First-principles data

At the harmonic transition-state theory on r2SCAN+rVV10//rev-vdW-DF2 level, the reaction Ru(chd)(CO)3* → Ru(CO)3* + chd* on Ru(0001) precovered with 3.8 CO per nm² (1.59 nm² cell, chd: 1,3-cyclohexadiene) (remark: the same calculation in rev-vdW-DF2 missed its lab check on clean surfaces' barriers; only an estimate, as no saddle converged; may be too fast, as any rise to the separated fragments isn't counted) shows a 200 °C forward rate constant, log10(k/s⁻¹) of -3.4, a 300 °C forward rate constant, log10(k/s⁻¹) of -0.4, a 400 °C forward rate constant, log10(k/s⁻¹) of 1.7 and a log10 of the reactive sticking probability at 300 °C, assuming no blocking by the layer of 0.0.
At the harmonic transition-state theory on optB88-vdW//rev-vdW-DF2 level, SiH3N(C(CH3)(NCH(CH3)2))(CH(CH3)2)* decomposition to SiH3* and iPr-amd* on CoSi(100) with Co/Si termination (iPr-amd: N,N'-diisopropylacetamidinate) (remark: the same calculation in rev-vdW-DF2 missed its lab check on barriers; a lower, chelated state may have been missed; a lower path, on which other bonds change too, may exist; it probably has a faster way to split) shows a 200 °C forward rate constant, log10(k/s⁻¹) of -4.2, a 300 °C forward rate constant, log10(k/s⁻¹) of -1.3 and a 400 °C forward rate constant, log10(k/s⁻¹) of 0.7.
According to harmonic transition-state theory on optB88-vdW//rev-vdW-DF2, the reaction HfH(cyclo[CCHCHCHCH])Cp(NH)Cl* → Hf(cyclo[CCHCHCHCH])Cp(NH)Cl* + H* on Hf/N-terminated HfN(100) (remark: the same calculation in rev-vdW-DF2 missed its lab check on barriers; the saddle has no imaginary mode on a rigid slab) has a 200 °C forward rate constant, log10(k/s⁻¹) of 2.6, a 300 °C forward rate constant, log10(k/s⁻¹) of 4.3, a 400 °C forward rate constant, log10(k/s⁻¹) of 5.5 and a log10 of the reverse rate coefficient in s⁻¹ per surface site at 300 °C, for unit coverages of the reacting species of 9.7.
At the harmonic transition-state theory on rev-vdW-DF2 level, the reaction C2H2* + O* → CHC* + OH* on the Ir(100) surface (remark: this method missed its lab check on barriers) shows a log10 of the forward rate constant in s⁻¹ at 200 °C, per site at unit coverages of 0.0, a log10 of the forward rate constant in s⁻¹ at 300 °C, per site at unit coverages of 2.3, a log10 of the forward rate constant in s⁻¹ at 400 °C, per site at unit coverages of 3.9 and a log10 of the reverse rate coefficient in s⁻¹ per surface site at 300 °C, for unit coverages of the reacting species of 3.6.
According to harmonic transition-state theory on rev-vdW-DF2, the reaction CH2C* → CH2* + C* on Al/Cu-terminated η2-CuAl(001) (axes b < c < a) (remark: this method missed its lab check on barriers) has a 200 °C forward rate constant, log10(k/s⁻¹) of -7.4, a 300 °C forward rate constant, log10(k/s⁻¹) of -3.9, a 400 °C forward rate constant, log10(k/s⁻¹) of -1.4 and a log10 of the reverse rate coefficient in s⁻¹ per surface site at 300 °C, for unit coverages of the reacting species of -1.7.
According to harmonic transition-state theory on RPBE//rev-vdW-DF2, the reaction CCHCH2CHCCHCH2CO* + O* → CCHCH2CHCCHCHCO* + OH* on the Pt(111) surface has a log10 of the forward rate constant in s⁻¹ at 200 °C, per site at unit coverages of 1.5, a log10 of the forward rate constant in s⁻¹ at 300 °C, per site at unit coverages of 3.6, a log10 of the forward rate constant in s⁻¹ at 400 °C, per site at unit coverages of 5.0 and a log10 of the reverse rate coefficient in s⁻¹ per surface site at 300 °C, for unit coverages of the reacting species of 2.1.
According to harmonic transition-state theory on r2SCAN+rVV10//rev-vdW-DF2, the reaction MoH2(EtCp)2* → MoH2(EtCp)* + (EtCp)* on Mo(110) precovered with 9.1 O per nm² (1.75 nm² cell) (remark: the same calculation in rev-vdW-DF2 missed its lab check on clean surfaces' barriers; an adsorbate's ring lies on the surface, and has nearly left its metal; may be too fast, as any rise to the separated fragments isn't counted) has a 200 °C forward rate constant, log10(k/s⁻¹) of 9.7, a 300 °C forward rate constant, log10(k/s⁻¹) of 10.1 and a 400 °C forward rate constant, log10(k/s⁻¹) of 10.5.
According to harmonic transition-state theory on r2SCAN+rVV10//rev-vdW-DF2, the reaction SiCl2OCH(CH3)2* → SiClOCH(CH3)2* + Cl* on Si/Ti-terminated C54-TiSi2(131) (axes a < b < c) (remark: the same calculation in rev-vdW-DF2 missed its lab check on barriers) has a 200 °C forward rate constant, log10(k/s⁻¹) of 12.3, a 300 °C forward rate constant, log10(k/s⁻¹) of 12.4, a 400 °C forward rate constant, log10(k/s⁻¹) of 12.4 and a log10 of the reverse rate coefficient in s⁻¹ per surface site at 300 °C, for unit coverages of the reacting species of 2.6.
According to harmonic transition-state theory on rev-vdW-DF2, CH3CH2CH2C* → CH3CH2CHC* + H*, Al/Cu-terminated θ-CuAl2(101) (remark: this method missed its lab check on barriers) has a 200 °C forward rate constant, log10(k/s⁻¹) of 4.2, a 300 °C forward rate constant, log10(k/s⁻¹) of 5.7, a 400 °C forward rate constant, log10(k/s⁻¹) of 6.8 and a log10 of the reverse rate coefficient in s⁻¹ per surface site at 300 °C, for unit coverages of the reacting species of 4.5.
According to harmonic transition-state theory on r2SCAN+rVV10//rev-vdW-DF2, the reaction SiHI2* → SiI2* + H* on Ru/Si-terminated CsCl-type RuSi(110) precovered with 10.3 Si per nm² (0.97 nm² cell) (remark: the same calculation in rev-vdW-DF2 missed its lab check on clean surfaces' barriers; the saddle has no imaginary mode on a rigid slab; the barrier may be too low, as DFT didn't follow the whole path) has a 200 °C forward rate constant, log10(k/s⁻¹) of 7.0, a 300 °C forward rate constant, log10(k/s⁻¹) of 8.0, a 400 °C forward rate constant, log10(k/s⁻¹) of 8.6 and a log10 of the reverse rate coefficient in s⁻¹ per surface site at 300 °C, for unit coverages of the reacting species of 0.5.
According to harmonic transition-state theory on r2SCAN+rVV10//rev-vdW-DF2, the reaction CHCHCH* → C2H2* + CH* on Co/Si-terminated CoSi2(110) (remark: the same calculation in rev-vdW-DF2 missed its lab check on barriers; the barrier may be too low, as DFT didn't follow the whole path; a much lower path may exist) has a 200 °C forward rate constant, log10(k/s⁻¹) of -10.1, a 300 °C forward rate constant, log10(k/s⁻¹) of -5.9, a 400 °C forward rate constant, log10(k/s⁻¹) of -3.0 and a log10 of the reverse rate coefficient in s⁻¹ per surface site at 300 °C, for unit coverages of the reacting species of -1.0.
At the harmonic transition-state theory on rev-vdW-DF2 level, AlH(CH3)2(ad) → Al(CH3)2(ad) + H(ad) on Al/Co-terminated CoAl(110) precovered with 14.3 × 10¹⁴ Al atoms/cm² (0.91 nm² cell) (remark: this method missed its lab check on clean surfaces' barriers; it may split as it lands) shows a 200 °C forward rate constant, log10(k/s⁻¹) of 11.9, a 300 °C forward rate constant, log10(k/s⁻¹) of 12.2 and a 400 °C forward rate constant, log10(k/s⁻¹) of 12.4.
At the harmonic transition-state theory on optB88-vdW//rev-vdW-DF2 level, the reaction AlHCl* → AlH* + Cl* on Al-terminated Ni2Al3(10-11) (remark: the same calculation in rev-vdW-DF2 missed its lab check on barriers) shows a 200 °C forward rate constant, log10(k/s⁻¹) of 10.2, a 300 °C forward rate constant, log10(k/s⁻¹) of 10.6, a 400 °C forward rate constant, log10(k/s⁻¹) of 10.9 and a log10 of the reverse rate coefficient in s⁻¹ per surface site at 300 °C, for unit coverages of the reacting species of 7.8.
At the harmonic transition-state theory on rev-vdW-DF2 level, Si3H8* dissociation to SiH3SiH2SiH2* + H* on the (10-12) face of Si-terminated NbSi2 carrying 7.8 CH3O per nm² (1.53 nm² cell) (remark: this method missed its lab check on clean surfaces' barriers; the surface itself rearranges; an adsorbed state may be short-lived; it may split as it lands; the barrier may be too high, as the path starts above the reactants' lowest state; the layer rearranges into a higher form than its reference, and a lower one may exist) shows a 200 °C forward rate constant, log10(k/s⁻¹) of -8.8, a 300 °C forward rate constant, log10(k/s⁻¹) of -5.4 and a 400 °C forward rate constant, log10(k/s⁻¹) of -3.0.
According to harmonic transition-state theory on rev-vdW-DF2, the reaction SiH3Cl* → SiH3* + Cl* on Ni-terminated δ-Ni2Si(100) (axes b < a < c) precovered with 5.7 Cl per nm² (1.05 nm² cell) (remark: this method missed its lab check on clean surfaces' barriers; the layer rearranges into a higher form than its reference, and a lower one may exist; the barrier may be too high, as the path starts above the reactants' lowest state) has a 200 °C forward rate constant, log10(k/s⁻¹) of 8.6, a 300 °C forward rate constant, log10(k/s⁻¹) of 9.3 and a 400 °C forward rate constant, log10(k/s⁻¹) of 9.8.
According to harmonic transition-state theory on r2SCAN+rVV10//rev-vdW-DF2, the reaction Al(CH3CH(CH2)CH3)3Cl* + ZrCpCl2* → Al(CH3CH(CH2)CH3)2Cl* + Zr(CH3CH(CH2)CH3)CpCl2* on Al-terminated D023-ZrAl3(110) (remark: the same calculation in rev-vdW-DF2 missed its lab check on barriers) has a log10 of the forward rate constant in s⁻¹ at 200 °C, per site at unit coverages of -5.2, a log10 of the forward rate constant in s⁻¹ at 300 °C, per site at unit coverages of -2.3, a log10 of the forward rate constant in s⁻¹ at 400 °C, per site at unit coverages of -0.2 and a log10 of the reverse rate coefficient in s⁻¹ per surface site at 300 °C, for unit coverages of the reacting species of 0.0.
At the harmonic transition-state theory on RPBE//rev-vdW-DF2 level, the reaction SiH3SiH2* → SiH3* + SiH2* on Si-terminated IrSi(011) (axes b < a < c) precovered with 10.2 F per nm² (1.57 nm² cell) (remark: the surface itself rearranges; the layer rearranges into a lower form than its reference; an adsorbed state may be short-lived; the layer has a lower arrangement that the search missed; counts from the reactant's rearranged layer; the top may be too high, as its layer is in a higher form than the reactant's; the search may have missed a lower arrangement of the layer; may include a further rebuilding of the surface; the barrier may be far too high, as the top wasn't joined to the reactant; no saddle, as the path falls straight to the products) shows a 200 °C forward rate constant, log10(k/s⁻¹) of -10.0, a 300 °C forward rate constant, log10(k/s⁻¹) of -6.2 and a 400 °C forward rate constant, log10(k/s⁻¹) of -3.6.
According to harmonic transition-state theory on rev-vdW-DF2, SiBrCH3* dissociation into CH3* + SiBr* on the silicon-terminated (210) surface of HfSi (b < c < a setting) (remark: this method missed its lab check on barriers) has a 200 °C forward rate constant, log10(k/s⁻¹) of -1.3, a 300 °C forward rate constant, log10(k/s⁻¹) of 1.2, a 400 °C forward rate constant, log10(k/s⁻¹) of 2.9 and a log10 of the reverse rate coefficient in s⁻¹ per surface site at 300 °C, for unit coverages of the reacting species of 7.9.
According to harmonic transition-state theory on r2SCAN+rVV10//rev-vdW-DF2, the surface reaction Me-amd(ads) + CH3CH2OH(ads) → HMe-amd(ads) + CH3CH2O(ads) on Co(0001) (HMe-amd: N,N'-dimethylacetamidine, Me-amd: N,N'-dimethylacetamidinate) (remark: the same calculation in rev-vdW-DF2 missed its lab check on barriers) has a log10 of the forward rate constant in s⁻¹ at 200 °C, per site at unit coverages of 11.0, a log10 of the forward rate constant in s⁻¹ at 300 °C, per site at unit coverages of 11.1, a log10 of the forward rate constant in s⁻¹ at 400 °C, per site at unit coverages of 11.1 and a log10 of the reverse rate coefficient in s⁻¹ per surface site at 300 °C, for unit coverages of the reacting species of 7.9.
At the harmonic transition-state theory on RPBE//rev-vdW-DF2 level, the reaction RhCl(PF3)2* + Al* → Rh(PF3)2* + AlCl* on the Rh(211) surface (remark: a bond is so stretched that an adsorbate may be little more than its pieces; the barrier may be far too high, as the path may not begin at the reactant's lowest pose; the path may not begin at the reactant's pose; further bonds break past the saddle) shows a log10 of the forward rate constant in s⁻¹ at 200 °C, per site at unit coverages of 4.7, a log10 of the forward rate constant in s⁻¹ at 300 °C, per site at unit coverages of 6.0 and a log10 of the forward rate constant in s⁻¹ at 400 °C, per site at unit coverages of 7.0.
According to harmonic transition-state theory on rev-vdW-DF2, the reaction Ni(tmeda)(C2H5)Cl* + H* → Ni(tmeda)Cl* + C2H6* on Al-terminated NiAl(100) (tmeda: tetramethylethylenediamine) (remark: this method missed its lab check on barriers; a bond is so stretched that an adsorbate may be little more than its pieces; a pose with a barely broken bond is lower; an earlier saddle may be higher) has a log10 of the forward rate constant in s⁻¹ at 200 °C, per site at unit coverages of 13.0, a log10 of the forward rate constant in s⁻¹ at 300 °C, per site at unit coverages of 13.1 and a log10 of the forward rate constant in s⁻¹ at 400 °C, per site at unit coverages of 13.1.
According to harmonic transition-state theory on RPBE//rev-vdW-DF2, Al(CH3)2Cl_ads → Al(CH3)Cl_ads + CH3_ads on the Al/Ir-terminated (110) face of IrAl (areal density of preadsorbed Ir = 15.6 nm⁻²) (1.02 nm² cell) (remark: a bond is so stretched that an adsorbate may be little more than its pieces; an adsorbed state may be short-lived; it may split as it lands; may be too fast, as any rise to the separated fragments isn't counted; further bonds break past the saddle) has a 200 °C forward rate constant, log10(k/s⁻¹) of 12.7, a 300 °C forward rate constant, log10(k/s⁻¹) of 12.8 and a 400 °C forward rate constant, log10(k/s⁻¹) of 12.9.
According to harmonic transition-state theory on optB88-vdW//rev-vdW-DF2, AlH(CH3)2(a) → Al(CH3)2(a) + H(a) on RuAl(110)-Al/Ru (remark: the same calculation in rev-vdW-DF2 missed its lab check on barriers; it probably has a faster way to split) has a 200 °C forward rate constant, log10(k/s⁻¹) of 12.3, a 300 °C forward rate constant, log10(k/s⁻¹) of 12.7, a 400 °C forward rate constant, log10(k/s⁻¹) of 13.0, a log10 of the reverse rate coefficient in s⁻¹ per surface site at 300 °C, for unit coverages of the reacting species of 11.9 and a log10 of the reactive sticking probability at 300 °C of 0.0.
According to harmonic transition-state theory on optB88-vdW//rev-vdW-DF2, the reaction SiH2I2* → SiH2I* + I* on Si-terminated PtSi(011) (axes b < a < c) precovered with 6.3 I per nm² (1.58 nm² cell) (remark: the same calculation in rev-vdW-DF2 missed its lab check on clean surfaces' barriers; the surface itself rearranges; the barrier may be too high, as the path starts above the reactants' lowest state; the layer rearranges into a higher form than its reference, and a lower one may exist) has a 200 °C forward rate constant, log10(k/s⁻¹) of -6.2, a 300 °C forward rate constant, log10(k/s⁻¹) of -3.0, a 400 °C forward rate constant, log10(k/s⁻¹) of -0.8 and a log10 of the reverse rate coefficient in s⁻¹ per surface site at 300 °C, for unit coverages of the reacting species of 6.3.